Calculated properties

HSE06 gives a silicon vacancy near the interface between SiO₂ and Si(001) in model 3 (depth in Si = 3.4 Å, relative to interface 1) (remark: one site in one model; one charge is only metastable; includes a wider rearrangement of the stack; this method missed its lab check) a -1/-2 CTL with respect to the VBM of Si of 1.30 eV.